Computed values

* gaseous NF3⁻, doublet, much stretched, anion of: nitrogen trifluoride: ωB97X-D3(BJ) Hirshfeld partial charge on nitrogen -0.04 e, least positive Hirshfeld charge at a single F center -0.70 e, Hirshfeld charge of the most positive fluorine atom -0.13 e, Hirshfeld ρ<sub>s</sub>(N) 0.68, minimum Hirshfeld spin population on any F atom 0.07, highest fluorine atomic spin population (Hirshfeld) 0.18
* gaseous NH⁺, doublet, cation of: imidogen: ωB97X-D3(BJ) (remark: a ground state's spin is unsure) Hirshfeld partial charge on nitrogen 0.69 e, Hirshfeld partial charge on hydrogen 0.31 e, Hirshfeld ρ<sub>s</sub>(N) 0.97, Hirshfeld ρ<sub>s</sub>(H) 0.03
* gaseous NBr⁻, quartet, in loosely held pieces, anion of: nitrogen monobromide: ωB97X-D3(BJ) Hirshfeld partial charge on nitrogen -0.15 e, Hirshfeld partial charge on bromine -0.85 e, Hirshfeld ρ<sub>s</sub>(N) 2.86, Hirshfeld ρ<sub>s</sub>(Br) 0.14
* gaseous NF2Cl⁻, doublet, in loosely held pieces, anion of: chlorodifluoroamine: ωB97X-D3(BJ) Hirshfeld partial charge on nitrogen 0.02 e, per-atom F Hirshfeld charge -0.08 e, Hirshfeld partial charge on chlorine -0.87 e, Hirshfeld ρ<sub>s</sub>(N) 0.74, Hirshfeld spin population per F atom 0.10, Hirshfeld ρ<sub>s</sub>(Cl) 0.07
* gaseous NF, name: nitrogen monofluoride: ωB97X-D3(BJ) Hirshfeld partial charge on nitrogen 0.00 e, Hirshfeld partial charge on fluorine 0.00 e, Hirshfeld ρ<sub>s</sub>(N) 1.71, Hirshfeld ρ<sub>s</sub>(F) 0.29
* gaseous NH3, name: ammonia: ωB97X-D3(BJ) Hirshfeld partial charge on nitrogen -0.33 e, per-atom H Hirshfeld charge 0.11 e
* gaseous ClNO2, name: nitryl chloride: ωB97X-D3(BJ) Hirshfeld partial charge on nitrogen 0.25 e, per-atom O Hirshfeld charge -0.13 e, Hirshfeld partial charge on chlorine 0.01 e
* gaseous ClNO⁻, doublet, in loosely held pieces, anion of: nitrosyl chloride: ωB97X-D3(BJ) Hirshfeld partial charge on nitrogen -0.04 e, Hirshfeld partial charge on oxygen -0.10 e, Hirshfeld partial charge on chlorine -0.86 e, Hirshfeld ρ<sub>s</sub>(N) 0.65, Hirshfeld ρ<sub>s</sub>(O) 0.35, Hirshfeld ρ<sub>s</sub>(Cl) 0.00
* gaseous NHCl2⁻, doublet, in loosely held pieces, anion of: dichloroamine: ωB97X-D3(BJ) Hirshfeld partial charge on nitrogen -0.22 e, Hirshfeld partial charge on hydrogen 0.07 e, least positive Hirshfeld charge at a single Cl center -0.79 e, Hirshfeld charge of the most positive chlorine atom -0.06 e, Hirshfeld ρ<sub>s</sub>(N) 0.78, Hirshfeld ρ<sub>s</sub>(H) 0.03
* gaseous NH, name: imidogen: ωB97X-D3(BJ) Hirshfeld partial charge on nitrogen -0.11 e, Hirshfeld partial charge on hydrogen 0.11 e, Hirshfeld ρ<sub>s</sub>(N) 1.91, Hirshfeld ρ<sub>s</sub>(H) 0.09
* gaseous PhCN⁻, doublet, anion of: benzonitrile: ωB97X-D3(BJ) Hirshfeld partial charge on nitrogen -0.39 e, lowest Hirshfeld charge on any C atom not bonded to H -0.12 e, maximum partial charge (Hirshfeld) on one C with no bonded H neighbors 0.00 e, minimum Hirshfeld charge on a single CH group -0.16 e, highest Hirshfeld charge on any CH group -0.07 e, Hirshfeld ρ<sub>s</sub>(N) 0.17
* gaseous NiPr2⁺, singlet, rearranged, cation of: diisopropylaminyl radical: ωB97X-D3(BJ) Hirshfeld partial charge on nitrogen 0.02 e
* gaseous NOI⁻, doublet, in loosely held pieces, anion of: iodooxonitrogen: ωB97X-D3(BJ) Hirshfeld partial charge on nitrogen -0.03 e, Hirshfeld partial charge on oxygen -0.08 e, Hirshfeld partial charge on iodine -0.90 e, Hirshfeld ρ<sub>s</sub>(N) 0.65, Hirshfeld ρ<sub>s</sub>(O) 0.35, Hirshfeld ρ<sub>s</sub>(I) 0.00
* gaseous H2NO⁺, singlet, cation of: aminoxyl radical: ωB97X-D3(BJ) Hirshfeld partial charge on nitrogen 0.30 e, Hirshfeld partial charge on oxygen 0.17 e, per-atom H Hirshfeld charge 0.27 e
* gaseous NI⁻, quartet, in loosely held pieces, anion of: nitrogen monoiodide: ωB97X-D3(BJ) Hirshfeld partial charge on nitrogen -0.16 e, Hirshfeld partial charge on iodine -0.84 e, Hirshfeld ρ<sub>s</sub>(N) 2.84, Hirshfeld ρ<sub>s</sub>(I) 0.16